Simulation summary

orthorhombic ruthenium diboride (under uniaxial strain of -2.4% in the [100] direction) was studied in PBEsol, where its largest B–ligand distance in the first coordination shell equals 1.860 Å and its mean lateral strain ε_lat equals 0.515 %.